Computed values

According to PBE, the (10-10) surface of WSiC2 (space group P63mc) (8.1 Å film) has a mean distance to the nearest neighbour of 1.897 Å, a distance between the film's outermost nuclei of 7.508 Å and a shortest distance between two atoms of 1.809 Å.